Computed values

Calculations on Ge_Ru^{0} in ordered RuGe0.5Si0.5 (Fm-3m) (supercell size: 32 atoms, reference: pure elements) with r²SCAN+rVV10 (remark: doubtful: it includes the strain energy of another functional's geometry) yield a defect formation enthalpy ΔHf of 4.71 eV.